{"formula": "Zr4GeO10", "sg": "Immm", "xc": "r²SCAN", "remark": "doubtful", "direction-averaged hole mass mh (harmonic mean) [m0]": 0.925}
{"formula": "double perovskite Ca2TiSiO6", "case": "(001) biaxial strain, ε = +4.5%", "xc": "r2SCAN+D3(BJ)", "remark": "doubtful", "direction-averaged hole mass mh (harmonic mean) [m0]": 1.140}
{"formula": "ordered Mg0.5Zn0.5S0.5Se0.5", "sg": "P3m1, No. 156", "case": "(0001) biaxial strain, ε = -1%", "xc": "GGA-PBE", "direction-averaged hole mass mh (harmonic mean) [m0]": 0.435, "energy relative to the unstrained structure [meV atom⁻¹]": 1.688, "avg. in-plane stress (+ = tension) [GPa]": -1.088}
{"formula": "ordered In0.5Ga0.25Al0.25N", "sg": "I-4, No. 82", "xc": "LAK", "direction-averaged hole mass mh (harmonic mean) [m0]": 0.485}
{"formula": "YSc3InN5", "sg": "Cm, No. 8", "case": "(010) biaxial strain, ε = -1.5%", "xc": "GGA-PBE", "direction-averaged hole mass mh (harmonic mean) [m0]": 0.567}
{"formula": "MoSeS", "sg": "P-6m2", "case": "-0.75% biaxial strain in the (0001) plane", "xc": "LDA", "direction-averaged hole mass mh (harmonic mean) [m0]": 0.898}
{"formula": "monoclinic strontium zinc tungstate", "case": "uniaxially strained by +1.5% along [010], zero transverse strain", "xc": "optB88-vdW", "remark": "doubtful", "direction-averaged hole mass mh (harmonic mean) [m0]": 0.940}
{"formula": "HgPNI2", "sg": "Amm2, No. 38", "case": "at p = 3 GPa", "xc": "rev-vdW-DF2", "direction-averaged hole mass mh (harmonic mean) [m0]": 0.716}